formula & space group & case & theory & V/N [Å3/atom] \\
\hline
chalcopyrite LiInTe$_{2}$ & I$\bar{4}$2d & +0.8% biaxial strain in the (110) plane & PET-OMat-S (machine-learned potential) & 34 \\
lead selenide Pb$_{2}$Se$_{3}$ & R$\bar{3}$m & - & LDA & 26 \\
L12 NiPt3 & Pm-3m & - & LDA & 14 \\
Cu$_{2}$CdHfSe$_{2}$Te$_{2}$ & Fmm2 & +0.5% biaxial strain in the (001) plane & LDA & 25 \\